Calculated properties

| Compound | Symmetry | System | Method | Remark | Result |
|---|---|---|---|---|---|
| Rb₅AuI₄ | I4/mmm, No. 139 | +0.5% equibiaxial strain in (001) | optPBE-vdW | - | strain energy 0.216 meV/atom; average in-plane stress (tensile positive) 0.150 GPa |
| Ca₃SeC₃ | P-6m2, No. 187 | -2.25% [0001] uniaxial strain | WC | - | strain energy 3.887 meV/atom; uniaxial tensile stress (negative in compression) -2.853 GPa |
| CsNaSeF6 | P312 | +2% biaxial strain in the (0001) plane, other dimensions held | DFT (LDA) | - | strain energy 2.863 meV/atom; average in-plane stress (tensile positive) 1.176 GPa |
| chalcostibite CuSbS2 | Pnma | -1.2% biaxial strain in the (100) plane | DFT-r2SCAN | - | strain energy 2.148 meV/atom; average in-plane stress (tensile positive) -1.407 GPa |
| Cs₂KRbAu₄Se₄ | Imm2, No. 44 | +1% [100] uniaxial strain | MACE-MPA-0 (machine-learned potential) | doubtful: it relaxed to a cell whose proportions differ from the given one's by over 8% | strain energy 0.398 meV/atom; uniaxial tensile stress (negative in compression) 0.331 GPa |
| Be2CdZn2S5 | R3m | +3% biaxial strain in the (11-20) plane | DFT-PBEsol | - | strain energy 15.30 meV/atom; average in-plane stress (tensile positive) 4.387 GPa |
| wurtzite magnesium telluride | - | -1% [11-20] uniaxial strain | LAK | - | strain energy 0.451 meV/atom; uniaxial tensile stress (negative in compression) -0.415 GPa |
| YScIn₂N₄ | C2/m, No. 12 | +1.2% equibiaxial strain in (001) | DFT-PBEsol | - | strain energy 3.416 meV/atom; average in-plane stress (tensile positive) 3.490 GPa |
| magnesium germanium nitride (MgGeN₂) | R3m, No. 160 | +2% equibiaxial strain in (10-10) | DFT-PBEsol | - | strain energy 7.823 meV/atom; average in-plane stress (tensile positive) 5.125 GPa |
| Na2PbI4 | Cmmm | +1.2% biaxial strain in the (001) plane | DFT-PBEsol | - | strain energy 0.682 meV/atom; average in-plane stress (tensile positive) 0.236 GPa |
| sulfur(VI) oxide (SO₃) | P2₁/c, No. 14 | [001], [010] shear strain component = +3% | SevenNet-l3i5+D3(BJ) (machine-learned potential) | - | strain energy 0.229 meV/atom; tangential stress 0.181 GPa |
| InGa₂Al₃As₆ | P3m1, No. 156 | +4.5% equibiaxial strain in (0001) | PET-OMAD-S+D3(BJ) (machine-learned potential) | - | strain energy 39.42 meV/atom; average in-plane stress (tensile positive) 5.666 GPa |
| Hg₄Zn₂S₃Se₃ | P3m1, No. 156 | -2.25% equibiaxial strain in (0001) | PET-OMAD-S (machine-learned potential) | - | strain energy 7.147 meV/atom; average in-plane stress (tensile positive) -2.075 GPa |
| half-Heusler ZrIrSb | - | -2.4% equibiaxial strain in (001) | DFT-PBEsol | - | strain energy 21.17 meV/atom; average in-plane stress (tensile positive) -6.771 GPa |
| ZrGeO4 | Cmmm | +3% biaxial strain in the (001) plane, other dimensions held | DFT-PBEsol | - | strain energy 26.16 meV/atom; average in-plane stress (tensile positive) 11.51 GPa |
| TeSe2 | C2 | -2.25% biaxial strain in the (010) plane | r2SCAN+D3(BJ) | - | strain energy 5.407 meV/atom; average in-plane stress (tensile positive) -1.336 GPa |